Calculated properties

| Formula | Case | Functional | Remark | Reaction energy of the ligand's uptake [eV] |
|---|---|---|---|---|
| 5-coordinate surface site on α-AlF3(01-12) | reaction Al* + F* + iPrOH(g) → Al(OiPr)* + HF(g) at a top Al atom (originally bonded to 5 F), 1.92 nm^2 surface supercell | rev-vdW-DF2//r2SCAN+rVV10 | not checked against measurements | -0.03 |
| β-ZrF4(100) with one added ZrF4 unit | reaction Zr(OCH3)3* + F* + Si(CH3)3(OCH3)(g) → Zr(OCH3)4* + SiF(CH3)3(g) at the added Zr atom (originally bonded to 6 F), 1.54 nm² cell | rev-vdW-DF2//r2SCAN+rVV10 | not checked against measurements | -0.23 |
| fluorinated monoclinic ZrO2(-111), with 18.0 F per nm² | reaction Zr(acac)* + F* + Hacac(g) → Zr(acac)2* + HF(g) at a top Zr atom (originally bonded to 6 F; already out on the surface, 6.4 Å from its lattice site), in a rebuilt form of the surface, 1.33 nm² cell | rev-vdW-DF2//r2SCAN+rVV10 | not checked against measurements; includes a rearrangement of the surface; the last uptake includes an O atom's return to its site; the surface has many rebuilt forms, and lower ones may exist; the surface is metastable, as it has a lower form | -0.55 |
| pristine bixbyite Y2O3(111) surface | reaction Y* + CH3SH(g) → Y(SCH3)* + H* (on O) at a top Y atom (originally bonded to 5 O), 1.94 nm^2 surface supercell | ωB97M-V//r2SCAN+rVV10 | not checked against measurements; a state may be metastable | -2.10 |
| YF3(010) | reaction YI2* + F* + HI(g) → YI3* + HF(g) at a top Y atom (originally bonded to 8 F), 1.66 nm² cell | HSE06-D3(BJ)//r2SCAN+rVV10 | not checked against measurements | -0.02 |
| ZrF4 (β polymorph), (-111) surface | reaction ZrI3* + F* + HI(g) → ZrI4* + HF(g) at a top Zr atom (originally bonded to 6 F), 1.80 nm^2 surface supercell | HSE06-D3(BJ)//r2SCAN+rVV10 | not checked against measurements | 0.94 |
| SnF4 (001) surface | reaction Sn(HCOO)2* + F* + HCOOH(g) → Sn(HCOO)3* + HF(g) at a top Sn atom (originally bonded to 6 F), 1.65 nm^2 surface supercell | r2SCAN+rVV10 | not checked against measurements | 0.06 |
| clean (100) surface of MgO | reaction MgCl2* + PEt3(g) → MgCl2(PEt3)* at a top Mg atom (originally bonded to 5 O), 1.41 nm^2 surface supercell | r2SCAN+rVV10 | not checked against measurements; a state may be metastable | -0.99 |
| CuCl (110) surface | reaction Cu* + CH3CN(g) → Cu(CH3CN)* at a top Cu atom (originally bonded to 3 Cl), 1.60 nm^2 surface supercell | rev-vdW-DF2//r2SCAN+rVV10 | not checked against measurements; the whole slab distorted, so it may not be the real surface | -0.83 |
| GaN(0001) with 0.75 ML F (relative to top-layer Ga) | reaction Ga(hfac)* + F* + Hhfac(g) → Ga(hfac)2* + HF(g) at a top Ga atom (originally bonded to 3 N and 3 F), 1.40 nm^2 surface supercell | r2SCAN+rVV10 | not checked against measurements; a state may be metastable; crowded by its periodic images; the polar slab has an unscreened field | 2.09 |
| ScF3(100) at its sixfold site | reaction Sc(NMe2)* + F* + HNMe2(g) → Sc(NMe2)2* + HF(g) at a top Sc atom (originally bonded to 6 F), 1.62 nm² cell | RPBE//r2SCAN+rVV10 | not checked against measurements; a state may be metastable | 2.03 |
| fivefold site of GaF3(01-12) | reaction GaBr* + F* + SiBr4(g) → GaBr2* + SiFBr3(g) at a top Ga atom (originally bonded to 5 F), 2.01 nm^2 surface supercell | RPBE//r2SCAN+rVV10 | not checked against measurements; a state may be metastable | 0.10 |
| MgF2 (110) surface | reaction Mg(SCH3)* + F* + CH3SH(g) → Mg(SCH3)2* + HF(g) at a top Mg atom (originally bonded to 5 F), 1.58 nm^2 surface supercell | RPBE//r2SCAN+rVV10 | not checked against measurements; a state may be metastable | 1.98 |